DFT results

[r2SCAN+rVV10] SnSSe, 2D slab, +1.6% biaxial strain in its plane (remark: doubtful): ionization potential (IP) = 6.78 eV
[DFT (r2SCAN)] Sc2SeTe2, 2D slab: ionization potential (IP) = 5.64 eV
[DFT (PBE)] TiSSe, 2D slab, on the lattice of SnSSe (remark: doubtful): ionization potential (IP) = 5.79 eV
[PBE+D3(BJ)] BiSbTe3, 2D slab: ionization potential (IP) = 5.08 eV
[PBE+rVV10L] GeInSbTe4, 2D slab (remark: doubtful): ionization potential (IP) = 5.29 eV
[SCAN] Ba3SnO4, sheet, on the lattice of Sr3SnO4 (remark: doubtful): ionization potential (IP) = 2.94 eV
[DFT (r2SCAN)] HfSn2S5Se, 2D slab, -0.75% biaxial strain in its plane (remark: doubtful): ionization potential (IP) = 6.61 eV
[DFT (PBEsol)] SnBiSbTe4, 2D slab: ionization potential (IP) = 5.00 eV